{"compound": "Ca2Fe2O5", "space_group": "Fmmm, orthorhombic", "method": "r²SCAN+U shifted to the HSE06 gap", "absorption threshold for vertical transitions at α = 1 μm⁻¹ [eV]": 3.62, "calculated offset of the absorption onset above the band gap [eV]": 0.63, "absorption threshold for vertical transitions at α = 10 μm⁻¹ [eV]": 4.19, "α at 589 nm (direct transitions only) [per μm]": 0.00, "theoretical maximum power conversion efficiency of a 0.5 μm thick solar cell from direct absorption [%]": 0.9}
{"compound": "La2Rh4Ga3", "space_group": "Cmce, orthorhombic", "method": "DFT-r2SCAN", "Fermi-level density of states [per eV per atom]": 0.40}
{"compound": "NaBa2TcH6", "space_group": "Fm-3m, cubic", "method": "r²SCAN + spin-orbit coupling", "SO split-off energy [eV]": 0.032, "valence-band spin splitting [meV]": 0.00, "coefficient α of the SOC-induced valence-band spin splitting [eV Å]": 0.00, "spin splitting of the conduction band [meV]": 0.00, "conduction band spin splitting parameter αc [eV Å]": 0.00}
{"compound": "Y8As4PS3", "space_group": "R-3m, rhombohedral", "method": "DFT-r2SCAN", "Bader partial charge averaged over Y sites [e]": 1.80, "Bader partial charge averaged over As sites [e]": -1.91, "Bader partial charge averaged over P sites [e]": -2.00, "Bader partial charge averaged over S sites [e]": -1.60}
{"compound": "MgIr3B2", "space_group": "P6/mmm, hexagonal", "method": "DFT-r2SCAN", "intraband plasma frequency [eV]": 4.74, "root-mean-square Fermi velocity [×10⁵ m/s]": 8.07, "product of electrical resistivity ρ and carrier mean free path λ [×10⁻¹⁶ Ω m²]": 18.2, "minimum plasma energy ħω_p [eV]": 4.72, "ħω_p (max) [eV]": 4.75, "ρ0λ along the best axis [×10⁻¹⁶ Ω m²]": 16.8}
{"compound": "Cs2ZnS2", "space_group": "Ibam, orthorhombic", "method": "r²SCAN+rVV10", "cell volume per atom [Å³/atom]": 31}
{"compound": "Ni8RhTe8", "space_group": "Fm-3m, cubic", "method": "DFT-r2SCAN", "Te 5p PDOS per atom integrated over occupied states": 4.3, "occupied Te 5p band centre relative to EF [eV]": -4.35}
{"compound": "HfTeS", "space_group": "C2/m, monoclinic", "method": "r²SCAN+rVV10", "real part of the relative permittivity at 633 nm": 11, "imaginary part of the dielectric function at 633 nm": 9.3}
{"compound": "CoTi(SO4)3", "space_group": "Cc, monoclinic", "method": "r²SCAN+U", "closest S–O contact distance [Å]": 1.44, "closest Ti–O contact distance [Å]": 1.93, "closest Co–O contact distance [Å]": 2.06}
{"compound": "Mg2SBr2", "space_group": "R-3m, rhombohedral", "method": "r²SCAN+rVV10", "closest Mg–S contact distance [Å]": 2.63, "closest Mg–Br contact distance [Å]": 2.65}
{"compound": "Y3GeTe2", "space_group": "Immm, orthorhombic", "method": "r²SCAN+rVV10", "unscreened free-electron (Drude) plasma energy [eV]": 3.74, "minimum Drude plasma frequency over polarization directions [eV]": 3.48, "first (lowest) plasmon energy [eV]": 1.09, "width Δ(ħω) of the transparency band above the plasmon [eV]": 0.06, "fraction of incident sunlight absorbed by an opaque specimen [%]": 62, "daylight transmittance of a 10 nm film [%]": 41}
{"compound": "AgNi2AsO6", "space_group": "R3", "method": "r²SCAN+U", "magnetic moment per atom [μB per atom]": 0.0}
{"compound": "Fr2NaBiBr6", "space_group": "Fm-3m, cubic", "method": "r²SCAN+rVV10 shifted to the HSE06 gap", "RI (long-wavelength limit)": 1.94, "ε_inf": 3.76, "index of refraction n for 589 nm light": 2.01, "Abbe number (νd)": 17, "absorption threshold for vertical transitions at α = 1 μm⁻¹ [eV]": 4.09, "calculated offset of the absorption onset above the band gap [eV]": 0.23}
{"compound": "Cs2RbHoF6", "space_group": "P21/c, monoclinic", "method": "r²SCAN shifted to the HSE06 gap", "RI (long-wavelength limit)": 1.47, "ε_inf": 2.15, "index of refraction n for 589 nm light": 1.47, "long-wavelength birefringence": 0.001, "birefringence at 589 nm": 0.001, "Abbe number (νd)": 89}
{"compound": "MoPd3Pt4", "space_group": "I4/mmm, tetragonal", "method": "DFT-r2SCAN", "Bader partial charge averaged over Mo sites [e]": 1.28, "Bader partial charge averaged over Pd sites [e]": 0.02, "Bader partial charge averaged over Pt sites [e]": -0.33}
{"compound": "Ag2TeSeS2", "space_group": "Cc, monoclinic", "method": "DFT-r2SCAN", "elastic modulus c44 [GPa]": 11.9, "elastic modulus c55 [GPa]": 9.8, "elastic modulus c66 [GPa]": 15.6, "elastic modulus c15 [GPa]": 2.8, "elastic modulus c25 [GPa]": -5.9, "elastic modulus c35 [GPa]": -10.0}